DFT results

| Crystal | System | Method | Remark | Result |
|---|---|---|---|---|
| the reaction CCHCO* → CHC* + CO* on Ru(0001) | - | r2SCAN+rVV10//rev-vdW-DF2 | the same calculation in rev-vdW-DF2 missed its lab check | activation barrier from the adsorbed reactant 0.91 eV |
| SiCl₃* dissociation to SiCl₂* + Cl* at the (111) surface of molybdenum | - | rev-vdW-DF2 | this method missed its lab check; further bonds break past the saddle | activation barrier from the adsorbed reactant 0.24 eV |
| the reaction IrF* → Ir* + F* on Ir(211) | - | RPBE//rev-vdW-DF2 | - | activation barrier from the adsorbed reactant 0.88 eV |
| reaction Rh(EtCp)* → Rh(cyclo[C(CHCH3)CHCHCHCH])* + H* on Rh(111) precovered with 3.0 I per nm² | surface cell area 1.01 nm² | RPBE//rev-vdW-DF2 | - | activation barrier from the adsorbed reactant 1.23 eV; reverse activation barrier from the separately adsorbed products 0.74 eV; energy of the transition state less that on the clean surface, both relative to the gas 0.44 eV |
| SiH₃CH₃* → SiH₂CH₃* + H* on F-precovered, Si-terminated tetragonal MoSi₂(112) (14.5 F/nm²) | surface cell area 1.24 nm² | rev-vdW-DF2 | this method missed its lab check on clean surfaces' barriers; the surface itself rearranges; the layer has a lower arrangement that the search missed; the layer rearranges into a higher form than its reference, and a lower one may exist; may include a further rebuilding of the surface | activation barrier from the adsorbed reactant 0.83 eV; reverse activation barrier from the separately adsorbed products 0.83 eV |
| splitting of COOH* into CO* + OH* on the mixed aluminum/scandium-terminated Al₃Sc(111) surface | - | r2SCAN+rVV10//rev-vdW-DF2 | the same calculation in rev-vdW-DF2 missed its lab check | activation barrier from the adsorbed reactant 0.64 eV |
| CH₃N(C)CH₃* dissociation to CH₃N(C)CH₂* + H* at the (111) surface of copper | - | r2SCAN+rVV10//rev-vdW-DF2 | the same calculation in rev-vdW-DF2 missed its lab check | activation barrier from the adsorbed reactant 1.64 eV |